[DFT-PBEsol] MgCdZn2Se4 (Pm): mean Se-site bond distance (CN = 4) = 2.525 Å